compound & space group & method & refractive index at 589 nm (along b) & refractive index at 589 nm (at 60° from c) & refractive index at 589 nm (at 26° from a) \\
\hline
NdMo2SbO9 & C2/c & r²SCAN shifted to the HSE06 gap & 2.05 & 2.06 & 2.09 \\